First-principles data

PBEsol run on Sc3Zr3OsSb2 [P-62m, no. 189] finished: energy of formation = -0.6 eV/atom
r2SCAN run on TiMo2Fe2Ru4Zn2Sb [I4/mmm, no. 139] finished: energy of formation = -0.1 eV/atom
r2SCAN run on PtBe [P4/mmm, no. 123] finished: energy of formation = -0.8 eV/atom
r2SCAN+U run on Ba2BiGaO5 [Pbcm] finished: energy of formation = -2.4 eV/atom
r2SCAN run on BaLaSn2N3 [C2/m, no. 12] finished: energy of formation = -0.7 eV/atom
r2SCAN run on TiVSi4 [P6422, no. 181] finished: energy of formation = -0.5 eV/atom
r2SCAN run on SrSnO [P21/m, no. 11] finished: energy of formation = -1.9 eV/atom
r2SCAN+U+rVV10 run on FeAsO3 [R-3, no. 148] finished: energy of formation = -1.5 eV/atom